Compound & Symmetry & System & Theory & Remark & Result \\
\hline
SiH3SiHSiH3 adspecies on the Si termination of NiSi2(111) & - & - & rev-vdW-DF2 & - & shortest bond from adsorbate Si to surface Si 2.35 Å; max. Si-H bond length (adsorbate) 1.51 Å; d_Si–Si of the adsorbed species 2.35 Å \\
Lu-Pt compound LuPt & Pnma & r²SCAN geometry, b < c < a setting & LAK & - & average Fermi velocity 5.71 ×10⁵ m/s \\
RuO4 adsorbed on Ru(0001) precovered with 5.9 CO per nm² & - & 1.02 nm² cell & rev-vdW-DF2 & this method missed its lab check on clean surfaces; a pose with a barely broken bond is lower; an adsorbed state may be short-lived; it may split as it lands; a ligand has nearly left the adsorbed molecule; it binds differently on the clean surface & weakening of adsorption relative to the clean surface (positive if weaker) 1.96 eV \\
HfO2 (polar orthorhombic Pca2₁) doped with Al on 6.25% of the cation sublattice and charge-balanced by vacancies on 1.56% of O sites & - & biaxially strained (-3%) (001) film, single Hf30Al2O63 SQS, coherent polarization reversal, O-crossing path through Pbcm (cation planes traversed) & DFT-PBEsol & not checked against measurements & relative energy of the reversed state (initial state = 0, dopants not redistributed) 15.9 meV per formula unit; Psp (half the switching charge along c) 66.5 μC/cm² \\
H interstitial in amorphous In-Ga-Zn-O (In:Ga:Zn = 5:1:6) & - & charge state q = +1, hydroxyl with r(O–In) = 2.24, 2.28, 2.34 Å and r(H···O) = 1.68 Å to the next O & DFT (r2SCAN) & a learned potential made the glass; this method's wavenumbers just missed their lab check & O-H stretching vibration wavenumber without anharmonic correction 3077 cm-1; O–H bond length 0.996 Å; Bader charge of H 0.60 e \\
H/Si(001)-(2×1), H-covered everywhere but the reaction site & - & reaction I* + H* → HI(g) (recombinative desorption) at the two atoms of one dimer (Ge-I and Ge-H), 2.36 nm² surface cell & RPBE//r2SCAN+rVV10 & not checked against measurements; a structure isn't fully relaxed & reaction energy to the adsorbed products, before desorption 2.09 eV; desorption energy of the gas-phase product -0.30 eV \\
gas-phase reaction GeF4(C2H4) → GeF4 + C2H4 & - & - & ωB97M-V//PBE0-D3(BJ) & not checked against measurements; a ligand is only loosely held & bond dissociation enthalpy (BDE) at 298 K 9.7 kJ mol⁻¹; ΔrG (298 K, 1 bar) -20 kJ mol⁻¹; ΔrG (500 K, 1 bar) -44 kJ mol⁻¹; ΔrG (700 K, 1 bar) -67 kJ mol⁻¹ \\
gas-phase reaction SiH2Cl2 → SiHCl + HCl & - & - & r2SCAN+rVV10//PBE0-D3(BJ) & not checked against measurements & ΔH_rxn at 298 K 299.2 kJ mol⁻¹ \\
bare MgO(100) surface & - & surface Mg atom (bonded to 5 O; level with the surface's top heavy atom; one of 16 alike) & PBEsol ΔSCF on r2SCAN+rVV10 geometries & - & Mg 2p3/2 binding energy shift relative to the substrate peak 0.74 eV \\
CO/porous graphene (one molecule, free-standing sheet, fused two-ring C10 unit removed, 8 rim atoms with one H each) & - & - & transition-state theory on RPBE-D3(0) on r2SCAN+rVV10 geometries & not checked against measurements; rough, by a factor of ten or more; no tunnelling & log10 of the permeation rate per pore in s⁻¹ from the gas at 1 bar and 25 °C 6.0; log10 of the permeation rate per pore in s⁻¹ from the gas at 1 bar and 400 °C 6.1 \\
gas-phase reaction CH3C(O)CHO → CH3CO + HCO & - & - & RPBE//PBE0-D3(BJ) & not checked against measurements & ΔH_rxn at 298 K 257.2 kJ mol⁻¹ \\
α-cristobalite SiO2(101) with 4.9 single silanols per nm² & - & reaction O-H* + Ir(EtCp)(cod) → O-Ir(cod)* + EtCpH (first ligand exchange; cod = 1,5-cyclooctadiene), 1.63 nm² cell & rev-vdW-DF2//r2SCAN+rVV10 & not checked against measurements & ΔE_ads before reaction (negative if bound) -0.80 eV; reaction energy with both reactants and products at infinite separation 1.47 eV; energy of the separated products relative to the separated reactants, at the best site found 0.79 eV; energy of the adsorbed products relative to the separated reactants, before desorption 0.04 eV; desorption energy of the gas-phase product 1.44 eV \\
wurtzite GaN & P63mc & Al dopant on a Ga site next to the N self-interstitial, charge -1, C1 symmetry, local vibrational mode: the 7th highest of 8, in a phonon gap & DFT (r2SCAN) & - & fraction of the mode's kinetic energy localized on the defect's Al atom 0.46; fraction of the mode's kinetic energy on one N atom 1.91 Å from the defect Al atom 0.05; fraction of the mode's kinetic energy on an N atom 1.93 Å from the defect's Al (larger fraction of 2 such atoms) 0.04; fraction of the mode's kinetic energy localized on the defect's N atom 0.03; kinetic energy fraction of the mode localized on a Ga neighbor at 1.81 Å from the defect N 0.03; modal KE fraction (N neighbor, 1.49 Å from defect N) 0.03 \\
wurtzite-structure Al0.83Sc0.17N with 2.08% of its cation sites occupied by La & - & fully relaxed Al39Sc8LaN48 supercell, one special quasi-random structure & DFT (r2SCAN) & not checked against measurements & a-axis length 3.198 Å; c 5.049 Å \\
4H-SiC & P63mc & F on C's site next to a vacancy of Si, 4H polytype, charge -3, C1 symmetry & HSE06 at r2SCAN's lattice & - & fluorine–silicon bond distance in the defect center 1.616 Å \\
clean (110) surface of tungsten & - & Ru atom (in C8H10O2Ru; bonded to 6 C, and to 2 W of the surface) of reacted tricarbonyl(2,3-dimethylbutadiene)ruthenium (split into C8H10O2Ru (on W) and CO (on W)), adsorbed at a surface density of 0.88 × 10¹⁴ per cm² & RPBE ΔSCF on r2SCAN+rVV10 geometries & not checked against measurements; other products may be lower; less sure for a transition metal in a compound & core-level Ru 3d5/2 binding-energy shift (relative to Ru bonded to 7 C in gaseous Ru(dmbd)(CO)3, after adding the adsorbate-free surface's work function) -2.17 eV \\
electron-attachment-induced fragmentation of vapor-phase NbO2F into NbO2⁻ and neutral F & - & - & ωB97M-V//ωB97X-D3(BJ) & not checked against measurements; spin-contaminated & thermochemical onset at 0 K 4.40 eV \\
am-InGaZnO4 & - & O vacancy (charge +1; the missing O was bonded to 2 Ga and 2 Zn; nearest metals Ga at 1.6 Å, Zn at 1.9 Å, Zn at 2.4 Å, Ga at 2.4 Å and Zn at 3.5 Å) & LAK on r2SCAN geometries & not checked against measurements; a learned potential made the glass; this form is never the stable one in HSE06 & rms EPR linewidth ΔB_rms (whole pattern, In, Ga and H hyperfine structure) 44.3 mT; square root of the second central moment of the full EPR spectrum due to In, Ga and H hyperfine interactions without the nucleus contributing most 3.3 mT; participation ratio (PR) of the spin density as a fraction of a roughly 170-atom cell 0.052 \\
amorphous In2O3 & - & In atom (with a share of the trapped electrons; neighbours O at 2.08, 2.09, 2.27 and 2.31 Å; nearest metal In at 2.83 Å; 2.79 Å from the defect) at interstitial H (charge -1; as a hydroxyl; nearest metals In at 2.6 Å, In at 2.7 Å, In at 2.8 Å, In at 2.8 Å and In at 3.1 Å) & HSE06 ΔSCF on r2SCAN geometries & not checked against measurements; a learned potential made the glass; it may ionize in a larger cell; metals trap two of the electrons, and in HSE06 such forms are almost never as stable as charge +1; includes a lasting rearrangement of the glass; without the cell's charged background, about 0.2 eV higher per unit of positive charge & XPS chemical shift ΔEb of the In 3d level relative to its mean in the defect-free film -0.31 eV \\
monoclinic RhBi2 & - & r²SCAN geometry, b < a < c setting & hybrid DFT (HSE06) & - & average Fermi velocity 5.85 ×10⁵ m/s \\
Al-Sc compound Al3Sc & Pm-3m & Ni dopant on an Al site & DFT (r2SCAN) & - & Bader charge on Ni -1.17 e; μ(Ni) 0.0 μ_B; relaxation volume ΔV_rel -5.8 Å^3; d_min(Ni-Al) 2.77 Å; d_min(Ni-Sc) 2.92 Å \\
O on Se's site beside O on Se's site in the same plane in free-standing monolayer 2H-WSe2 & - & - & r2SCAN+rVV10 & - & most stable charge state for EF at midgap 0.00 e \\
tetragonal (P42/nmc) ZrO2 co-doped with Al on 6.25% and Ge on 3.12% of the cation sites, with compensating vacancies on 1.56% of the O sites & - & fully relaxed Zr29Al2GeO63 supercell, one special quasi-random structure & r2SCAN+rVV10 & not checked against measurements; the tetragonal cell is distorted, and is tetragonal only on average & VRH bulk modulus 165 GPa; shear modulus (Voigt–Reuss–Hill average) 46 GPa \\
In3AlAs4 & P-43m & interstitial Cl, an ordered alloy, with the pure elements as reservoirs & r2SCAN+rVV10 with HSE06 band edges & a lower state may be missing; not checked against measurements & defect formation energy at mid-gap 0.42 eV; stable charge state q at midgap EF 1 e \\